DFT results

With r²SCAN+rVV10, we obtain for a surface Ru atom (bonded to O and 9 Ru, and to Cl of the adsorbate; 1.1 Å below the adsorbate-free surface's top heavy atom; one of 4 alike) beside reacted GeCl4 (split into Cl2Ge (on O and Ru) and 2 × Cl (on Ru)) on 0.25 ML O(hcp)/Ru(0001)-(2×2) (adsorbed at an areal density of 0.99/nm²) (remark: other products may be lower) a Ru–O bond length of 2.03 Å, a min. Ru-Ru bond distance of 2.60 Å, a d_max(Ru–Ru) of 2.83 Å and a bond length between surface Ru and adsorbate Cl of 2.47 Å.